First-principles data

Calculations on Tl3Ac2ScSe6 (C2/m) with r²SCAN+rVV10 yield a nearest neighbours (Sc–Se) of 2.76 Å, a nearest neighbours (Ac–Se) of 3.08 Å and a nearest neighbours (Tl–Se) of 3.24 Å.
Calculations on monoclinic Rh3Ni2V4 (C2/m, #12) with r2SCAN yield a nearest neighbours (V–Rh) of 2.51 Å and a nearest neighbours (V–Ni) of 2.56 Å.
Calculations on monoclinic CdTlAsTe3 (P21/m, #11) with r²SCAN+rVV10 yield a nearest neighbours (As–Te) of 2.64 Å, a nearest neighbours (Cd–Te) of 2.81 Å and a nearest neighbours (Tl–Te) of 3.39 Å.
Calculations on orthorhombic Co2FeMnP2 (Pmc21, #26) with r2SCAN yield a nearest neighbours (Co–P) of 2.11 Å, a nearest neighbours (Fe–P) of 2.17 Å and a nearest neighbours (Mn–P) of 2.43 Å.
Calculations on La8CoAu2 (C2/m) with r2SCAN yield a nearest neighbours (La–Co) of 2.68 Å and a nearest neighbours (La–Au) of 3.06 Å.
With r²SCAN+rVV10, we obtain for PdZrTe2 (P21/c) a nearest neighbours (Pd–Te) of 2.67 Å and a nearest neighbours (Pd–Zr) of 2.82 Å.
With r²SCAN+rVV10, we obtain for Y6SnSe5 (C2/m) a nearest neighbours (Y–Se) of 2.88 Å and a nearest neighbours (Y–Sn) of 2.95 Å.
Calculations on orthorhombic Pd6CoV2 (Fmmm, #69) with r2SCAN yield a nearest neighbours (V–Pd) of 2.59 Å and a nearest neighbours (Co–Pd) of 2.64 Å.
With r2SCAN, we obtain for Rb2Sc(IO3)6 (R-3) a nearest neighbours (I–O) of 1.80 Å, a nearest neighbours (Sc–O) of 2.08 Å and a nearest neighbours (Rb–O) of 2.99 Å.
Calculations on BaFe2F7 (P21/c) with r²SCAN+U yield a nearest neighbours (Fe–F) of 1.91 Å and a nearest neighbours (Ba–F) of 2.63 Å.
Calculations on Rb2Tm2ZrS6 (C2/m) with r²SCAN+rVV10 yield a nearest neighbours (Zr–S) of 2.59 Å, a nearest neighbours (Tm–S) of 2.69 Å and a nearest neighbours (Rb–S) of 3.28 Å.
With r2SCAN, we obtain for trigonal Pd2LaCaAs2 (P-3m1, #164) a nearest neighbours (Pd–As) of 2.49 Å, a nearest neighbours (Ca–Pd) of 3.17 Å and a nearest neighbours (La–As) of 3.21 Å.
With r2SCAN, we obtain for monoclinic SnP4O12 (C2/c, #15) a nearest neighbours (P–O) of 1.45 Å and a nearest neighbours (Sn–O) of 2.00 Å.
Calculations on C10H8N4O2 (P-1) with r²SCAN+rVV10 yield a nearest neighbours (C–H) of 1.08 Å, a nearest neighbours (O–N) of 1.25 Å and a nearest neighbours (C–N) of 1.32 Å.
With r2SCAN, we obtain for trigonal MgSbAsO6 (P-31c, #163) a nearest neighbours (As–O) of 1.84 Å, a nearest neighbours (Sb–O) of 1.98 Å and a nearest neighbours (Mg–O) of 2.16 Å.
Calculations on orthorhombic Ir2Sr3Ge3 (Cmcm, #63) with r2SCAN yield a nearest neighbours (Ir–Ge) of 2.48 Å and a nearest neighbours (Sr–Ge) of 3.14 Å.
Calculations on CsYS4 (P4/nbm) with r²SCAN+rVV10 yield a nearest neighbours (S–S) of 2.11 Å, a nearest neighbours (Y–S) of 2.85 Å and a nearest neighbours (Cs–S) of 3.56 Å.
Calculations on orthorhombic Ba2Ge (Pnma, #62) with r2SCAN yield a nearest neighbours (Ba–Ge) of 3.33 Å.
Calculations on tetragonal WTa2Ti (P4/mmm, #123) with r2SCAN yield a nearest neighbours (Ta–W) of 2.81 Å and a nearest neighbours (Ti–Ta) of 2.81 Å.
Calculations on monoclinic WAmMnKO6 (P21, #4) with r²SCAN+U yield a nearest neighbours (W–O) of 1.84 Å, a nearest neighbours (Mn–O) of 2.12 Å, a nearest neighbours (Am–O) of 2.40 Å and a nearest neighbours (K–O) of 2.59 Å.
Calculations on tetragonal PtIr (P4/nmm, #129) with r2SCAN yield a nearest neighbours (Ir–Ir) of 2.65 Å and a nearest neighbours (Pt–Pt) of 2.74 Å.
With r²SCAN+U, we obtain for BaAgFeF7 (Cc) a nearest neighbours (Fe–F) of 1.89 Å, a nearest neighbours (Ag–F) of 2.07 Å and a nearest neighbours (Ba–F) of 2.66 Å.
Calculations on monoclinic Ru2Y2Si (C2/c, #15) with r2SCAN yield a nearest neighbours (Ru–Si) of 2.42 Å and a nearest neighbours (Y–Ru) of 2.86 Å.
With r2SCAN, we obtain for tetragonal Bi2Ni4Zr3Sb2 (I-42m, #121) a nearest neighbours (Zr–Ni) of 2.55 Å, a nearest neighbours (Ni–Bi) of 2.62 Å and a nearest neighbours (Ni–Sb) of 2.65 Å.
Calculations on rhombohedral NpBe2TlCl8 (R-3, #148) with r²SCAN+rVV10 yield a nearest neighbours (Be–Cl) of 1.93 Å, a nearest neighbours (Np–Cl) of 2.76 Å and a nearest neighbours (Tl–Cl) of 3.49 Å.
Calculations on monoclinic BaP4O11 (P21/c, #14) with r2SCAN yield a nearest neighbours (P–O) of 1.46 Å and a nearest neighbours (Ba–O) of 2.62 Å.
Calculations on monoclinic Sn3Rh2La2 (C2/m, #12) with r2SCAN yield a nearest neighbours (Rh–Sn) of 2.71 Å and a nearest neighbours (La–Rh) of 3.05 Å.
With r2SCAN, we obtain for orthorhombic Ga3Ag2Sr (Cmcm, #63) a nearest neighbours (Ga–Ga) of 2.56 Å, a nearest neighbours (Ag–Ga) of 2.62 Å and a nearest neighbours (Sr–Ga) of 3.37 Å.
Calculations on Sr2IrPtZn6 (Fm-3m) with r2SCAN yield a nearest neighbours (Ir–Zn) of 2.40 Å, a nearest neighbours (Pt–Zn) of 2.42 Å and a nearest neighbours (Sr–Zn) of 3.40 Å.
Calculations on orthorhombic Al5CuRh6 (Cmmm, #65) with r2SCAN yield a nearest neighbours (Rh–Al) of 2.55 Å and a nearest neighbours (Rh–Cu) of 2.59 Å.
With r2SCAN, we obtain for trigonal CrAcNa2H8 (P-3m1, #164) a nearest neighbours (Cr–H) of 1.70 Å, a nearest neighbours (Na–H) of 2.23 Å and a nearest neighbours (Ac–H) of 2.63 Å.
With r²SCAN+rVV10, we obtain for C12H14N2O10U (P-1) a nearest neighbours (H–O) of 0.97 Å, a nearest neighbours (H–C) of 1.08 Å, a nearest neighbours (C–O) of 1.25 Å, a nearest neighbours (N–C) of 1.33 Å, a nearest neighbours (C–C) of 1.39 Å and a nearest neighbours (U–O) of 1.77 Å.